crystal; space group; case; functional; result
monoclinic WO3; #14; +2% uniaxial strain along [100], other dimensions held; DFT-PBE; "average nearest-neighbour interatomic distance 1.822 Å; shortest O–neighbor distance in the first coordination shell 1.791 Å; maximum first-shell O–neighbour separation r_max 1.915 Å"
CdI2-type FeI2; -; +3% biaxial strain in the (0001) plane, other dimensions held; rev-vdW-DF2; "average nearest-neighbour interatomic distance 2.836 Å; shortest I–neighbor distance in the first coordination shell 2.836 Å; maximum first-shell I–neighbour separation r_max 2.836 Å"
ordered Cd0.5Zn0.5Se; #156; +1% biaxial strain in the (0001) plane, other dimensions held; DFT-PBEsol; "average nearest-neighbour interatomic distance 2.508 Å; shortest Se–neighbor distance in the first coordination shell 2.451 Å; maximum first-shell Se–neighbour separation r_max 2.642 Å"
Sc4InGaN6; C2/m; -4.5% biaxial strain in the (001) plane, other dimensions held; DFT-PBE; "average nearest-neighbour interatomic distance 2.134 Å; shortest N–neighbor distance in the first coordination shell 2.099 Å; maximum first-shell N–neighbour separation r_max 2.306 Å"
Zr3TiO6Te2; #6; on the lattice of Zr3TiO6Se2; DFT-r2SCAN; "average nearest-neighbour interatomic distance 2.111 Å; average Te-site bond length (first coordination sphere) 2.798 Å"
GaSbAs2; #115; on the lattice of GaAlAs2; DFT-PBEsol; "average nearest-neighbour interatomic distance 2.395 Å; mean distance d_avg of the 4 nearest atoms from the Sb site 2.601 Å"
wurtzite AlN; #186; +1.5% biaxial strain in the (0001) plane, other dimensions held; DFT-PBE; "average nearest-neighbour interatomic distance 1.924 Å; shortest Al–neighbor distance in the first coordination shell 1.924 Å; maximum first-shell Al–neighbour separation r_max 1.926 Å"
6H-ZnS; P63mc; -4.5% uniaxial strain along [0001], other dimensions held; DFT-PBE; "average nearest-neighbour interatomic distance 2.309 Å; shortest S–neighbor distance in the first coordination shell 2.307 Å; maximum first-shell S–neighbour separation r_max 2.330 Å"